* MnAu₄CuGa₂ [P4/mmm]: DFT-PBEsol (remark: not the ground state) volumetric mass density 14.03 g cm⁻³, average nearest-neighbor distance 2.724 angstrom, lattice constant a 4.596 angstrom, mean Au-site bond distance (CN = 8) 2.725 angstrom